DFT results

Within r2SCAN on r2SCAN+rVV10 geometries, a surface Ta atom (bonded to 10 Ta, and to C of the adsorbate; level with the adsorbate-free surface's top heavy atom) beside reacted Pt(MeCp)Me3 (split into C8H13Pt (on Ta) and CH3 (on Ta)) on clean Ta(110) (coverage 0.81 × 10¹⁴ cm⁻²) (remark: other products may be lower) is found to have a Bader effective charge of tantalum in the ground state of 0.18 e and a QTAIM charge of Ta in the presence of the core hole, including the hole's charge of -0.53 e.